DFT results

formula & space group & case & method & remark & result & expt. \\
\hline
TlCu2InCl6 & R-3, no. 148 & uniaxial strain ε = -0.75% along [11-20] & HSE06 & - & computed minimum direct band gap 2.903 eV; E_strained − E_unstrained 0.087 meV per atom; uniaxial normal stress (compression negative) -0.133 GPa & - \\
Sr2TeCl2 & P-3m1, no. 164 & - & r²SCAN+D3(BJ) & - & computed minimum direct band gap 3.806 eV & - \\
Ca3CrO6 & R3 & - & HSE06 & - & computed minimum direct band gap 2.198 eV; median of the optical transition energies 4.248 eV & - \\
CO2 phase I & - & pressurized to 4 GPa & r²SCAN+D4 & - & computed minimum direct band gap 7.788 eV & - \\
Ba2SnTeS6 & Pmn21, no. 31 & - & HSE06 & - & computed minimum direct band gap 1.511 eV & - \\
Li2CaGeSe4 & I-42m, no. 121 & in the Li2PbGeSe4 lattice & evGW@r²SCAN & - & computed minimum direct band gap 3.057 eV & - \\
Hg2Zn5S5Se2 & R3m, no. 160 & biaxial ε_∥ = +1.6%, (0001) plane & HSE06 & - & computed minimum direct band gap 1.714 eV; E_strained − E_unstrained 4.011 meV per atom; average of the two in-plane principal stresses (tension taken as positive) 1.882 GPa & - \\
tetragonal CaTiO3 & I4/mcm, no. 140 & uniaxial strain ε = +1.6% along [100] & evGW@r²SCAN & - & computed minimum direct band gap 4.935 eV & unstrained CaTiO3 (orthorhombic perovskite, Pnma): smallest direct gap = 3.5 eV (Gamma-Gamma, approximate) \\
Hf3PtSe8 & P-3m1, no. 164 & biaxial ε_∥ = -4.5%, (0001) plane & r²SCAN+D3(BJ) & doubtful: the gap is so narrow that the bands may be crossed or inverted & computed minimum direct band gap 1.335 eV & - \\
As4SO7 & P-1 & at 1.5 GPa & r²SCAN+D3(BJ) & - & computed minimum direct band gap 3.219 eV & - \\
CSe2 & P42/mnm, no. 136 & pressurized to 3 GPa & HSE12+SOC & - & computed minimum direct band gap 2.506 eV & - \\
dolomite-type MgCdC2O6 & R-3 & -3% uniaxial strain along [11-20] & TASK & - & computed minimum direct band gap 6.385 eV & - \\